DFT results

formula, symmetry, case, functional, calculated gap between filled and empty levels [eV]
WMoS2Te2, P3m1, "Fe substituting for W, 1 in 4", rev-vdW-DF2, 0.000
tungsten molybdenum telluride (WMoTe4), "P-6m2, hexagonal", "I_{Te} center (next to 3 W), under +1% of biaxial strain in the (0001) plane, 1 in 16", r²SCAN+rVV10, 0.000
GeSi3, Pm, "P substituting for Si (site 2 of 9), 1 in 18", GFN1-xTB (tight binding), 0.000
SiGe, "Cmc2_1, orthorhombic", under +2.4% of biaxial strain in the (10-10) plane, PW91, 0.170
CdAs2O6, P-31m, "neutral O interstitial, 27-atom cell", LDA, 0.806
titanium platinum germanide (TiPtGe), "I-4m2, tetragonal", "neutral V_{Ge} center, under +0.8% of biaxial strain in the (001) plane (on the ordered crystal's own axes), 24-atom cell", PBEsol, 0.000
indium gallium aluminum phosphide (In2GaAlP4), "P3m1, trigonal", "Sn_{Al} center, 1 in 4", PBE, 0.000
InGaN2, P3m1, "neutral N vacancy (next to 3 Ga and 1 In), 36-atom cell", PBEsol, 0.000